## In3GaPSb2As (Pmm2), -3% uniaxial strain along [001], other dimensions held
PBEsol results
min. optical phonon freq. at Γ (imag. as negative): 38.52 cm-1

## Mg2TiGeO6 (R3, rhombohedral)
PBEsol results
min. optical phonon freq. at Γ (imag. as negative): 197.8 cm-1

## MgGeN2 (P3m1, trigonal), shear strain of +4.5% between the [1-100] and [0001] directions
PBEsol results
min. optical phonon freq. at Γ (imag. as negative): 150.9 cm-1

## Al2SeS, sheet
PBE results
min. optical phonon freq. at Γ (imag. as negative): 71.94 cm-1